Simulation summary

r2SCAN+rVV10 predicts that HfS2(P-3m1):Nb_Hf 11.1%, 1.7×10²¹ cm⁻³ (bulk layered crystal, periodic array of neutral dopants, at the undoped r2SCAN+rVV10 lattice) (remark: not checked against measurements) has a mean linear lattice strain if the cell were freed of -0.382 %, a lattice strain along c if the cell were freed of -0.052 %, a lattice strain perpendicular to c if the cell were freed of -0.546 %, a linear lattice strain per dopant density of -2.30 Å³ and a calculated change in the band gap from the dopants' lattice strain alone of -0.040 eV.
DFT-r2SCAN gives Sc on B's site in cubic BAs (F-43m) (in its lowest form at each charge) (remark: not checked against measurements) a relaxation volume (charge +1, Fermi level at the valence band top) of 20.5 Å³, a relaxation volume (charge +1, Fermi level at the conduction band bottom) of 19.3 Å³, a slope of the formation energy with tensile biaxial strain in the (001) plane (charge +1, Fermi level at the valence band top) of -276 meV/%, a slope of the formation energy with tensile strain under uniaxial stress along [110] (charge +1, Fermi level at the valence band top, minimum over orientations) of -191 meV/% and a slope of the formation energy with tensile strain under uniaxial stress along [110] (charge +1, Fermi level at the valence band top, maximum over orientations) of -81 meV/%.
r2SCAN+rVV10 predicts that a superlattice of alternating (110) layers of perovskite SrTiO3 and SrHfO3 (3 and 1 cation planes in turn, stress-free, space group P21, pseudocubic axes a ≤ b) (remark: not checked against measurements; the cell is polar, so this may be a frozen ferroelectric's response; omits the quantum motion that keeps real SrTiO3 non-polar) has an ionic polarization from formal charges of 14.6 μC/cm².
transition-state theory with Eckart tunneling on PBE0-D3(BJ)//ωB97X-D3(BJ) gives the gas-phase ligand exchange PtH2(MeCp)(CH3) + BH3 → PtH3(MeCp) + BH2CH3 (remark: not checked against measurements) a log10 of the rate constant in cm³ molecule⁻¹ s⁻¹ (100 °C, high-pressure limit) of -20.7, a log10 of the rate constant in cm³ molecule⁻¹ s⁻¹ (200 °C, high-pressure limit) of -19.1, a log10 of the rate constant in cm³ molecule⁻¹ s⁻¹ (300 °C, high-pressure limit) of -18.1 and a log10 of the rate constant in cm³ molecule⁻¹ s⁻¹ (400 °C, high-pressure limit) of -17.3.